We ran MACE-MPA-0 (machine-learned potential) on Hf2CuGe (P4/mmm) and found that its elastic constant C<sub>44</sub> is 76.51 GPa, its Poisson's ratio (Hill) is 0.335, its longitudinal sound velocity v<sub>l</sub> (polycrystalline) is 3.929 km s⁻¹, its shear sound speed (polycrystalline) is 1.959 km s⁻¹ and its Θ<sub>D</sub> (elastic) is 253.1 K.
We ran GGA-PBEsol on AgNb<sub>2</sub> (I4/mcm) and found that its elastic constant C<sub>44</sub> is 67.74 GPa, its orientationally averaged unscreened plasma frequency is 3.603 eV, its basal-plane Drude plasma energy ħω_p is 3.658 eV, its intraband plasma energy for polarisation parallel to the c axis is 3.492 eV, its product of resistivity and electron mean free path, averaged over directions is 12.24 10⁻¹⁶ Ω m² and its ρλ figure of merit for basal-plane transport is 11.95 10⁻¹⁶ Ω m².
When PbBe<sub>2</sub>SiP<sub>4</sub> (I-4) is calculated with PET-OMat-S (machine-learned potential), the elastic constant C<sub>44</sub> is 57.82 GPa, the Poisson's ratio (Hill) is 0.235, the longitudinal sound velocity v<sub>l</sub> (polycrystalline) is 5.798 km s⁻¹, the shear sound speed (polycrystalline) is 3.411 km s⁻¹ and the Θ<sub>D</sub> (elastic) is 422.5 K.
When SnHf<sub>4</sub>C<sub>2</sub>As (P-6m2) is calculated with MACE-MPA-0 (machine-learned potential), the elastic constant C<sub>44</sub> is 112.9 GPa, the Poisson's ratio (Hill) is 0.256, the longitudinal sound velocity v<sub>l</sub> (polycrystalline) is 4.963 km s⁻¹, the shear sound speed (polycrystalline) is 2.843 km s⁻¹ and the Θ<sub>D</sub> (elastic) is 368.3 K.